Calculated properties

According to r2SCAN on HSE06 geometries, Be on Si's site next to Ti on Si's site in 4H-SiC in P63mc (4H polytype, charge 0, spin 1, on the hexagonal site of Si and the quasi-cubic site of Si, about Cs symmetry, nucleus: C with 4 Si at 1.89 to 1.90 Å, 3.01 Å from the atom with the most spin, mean of 2 alike) has a net spin on the atom (in its Voronoi cell) of 0.072 electrons. According to hybrid DFT (HSE06), the Nb_Hf–F_O center in monoclinic hafnia in P2₁/c, monoclinic (charge 0, spin 1, on the O site with 3 Hf at a mean 2.08 Å, about C1 symmetry, nucleus: Hf with 7 O at 2.05 to 2.26 Å, 3.35 Å from the atom with the most spin) has a net spin on the atom (in its Voronoi cell) of 0.006 electrons and a net d spin on the atom (in its PAW sphere) of 0.005 electrons.